First-principles data

With DD-PBE0 on HSE06 geometries, we obtain for an As$_{Si}$-F$_{i}$ pair in alpha-quartz SiO$_{2}$ (charge +1, spin 1/2, about C1 symmetry, nucleus: O with 2 Si at 1.60 to 1.62 Å, 4.06 Å from the atom with the most spin) a ¹⁷O hyperfine coupling (A$_{xx}$ + A$_{yy}$ + A$_{zz}$)/3 of -3.15 MHz, an electron–nuclear dipolar coupling constant T for ¹⁷O (A∥ = A$_{iso}$ + 2T) of -2.55 MHz, an e²qQ/h for ¹⁷O of -5.38 MHz and a Voronoi spin population of the atom of 0.012 electrons.
Calculations on a V$_{Hf}$ center in o-HfO$_{2}$ in Pca2$_{1}$, no. 29 (charge -3, spin 1/2, about C1 symmetry, nucleus: O with 2 Hf at 2.11 to 2.12 Å and 1 O at 2.20 Å, with the most spin) with r²SCAN on HSE06 geometries (remark: this charge is never the stable one; the electron may be partly the host's own; in a test radical the isotropic part was over 25% off the all-electron value) yield a ¹⁷O hyperfine coupling (A$_{xx}$ + A$_{yy}$ + A$_{zz}$)/3 of -92.8 MHz and an electron–nuclear dipolar coupling constant T for ¹⁷O (A∥ = A$_{iso}$ + 2T) of -118 MHz.